Computed values

[DFT-PBE] Hf₃N₆Ta₂W in P6̄, uniaxially strained by +3.6% along [11̄00], zero transverse strain: mean distance to the nearest neighbour = 2.158 Å, shortest distance from Ta to its first shell of neighbours = 2.192 Å, longest distance from Ta to its first shell of neighbours = 2.226 Å
[PET-MAD-S 1.6 (machine-learned potential)] open-framework elemental silicon (Si24): elastic Debye temperature = 565.3 K; vs lab value: Si (phase not stated): Debye temperature = 625 K (100 to 300 K, calorimetric, chosen to fit specific heat at 100-300 K)
[DFT-PBE] ordered Zn₀.₅Hg₀.₅S in R3m: hole mass (harmonic mean over directions) = 0.148 m_e
[DFT-PBEsol] AgAu₂Bi in P6̄m2 (remark: doubtful): mean distance to the nearest neighbour = 2.763 Å, lattice constant a = 4.310 Å, lattice constant c = 5.559 Å
[PBE+D3(BJ)] rocksalt tin antimonide in Fm3̄m, +0.8% equibiaxial strain in (001): density of states within about 0.2 eV of the Fermi level = 0.456 states/eV per atom, mean Fermi velocity = 13.33 10⁵ m/s, energy relative to the unstrained cell = 1.773 meV/atom, mean in-plane stress, positive in tension = 1.168 GPa
[GLLB-SC] Mg2Zn2S3Se in Amm2: hole mass (harmonic mean over directions) = 0.591 m_e
[GFN1-xTB (tight binding)] zinc-blende SiGe in F-43m: theoretical smallest direct gap = 1.856 eV
[MACE-MPA-0 (machine-learned potential)] Sn3Ge2Si in P3m1: volume = 28.6 Å³ per atom